Computed values

formula & symmetry & system & functional & result \\
\hline
Pb$_5$CdS$_6$ & C2/m, #12 & - & hybrid DFT (HSE06) & calculated smallest direct gap 1.416 eV \\
BaLaTe2 & R-3m & +1% biaxial strain in the (0001) plane & hybrid DFT (HSE06) & calculated band gap 0.00 eV \\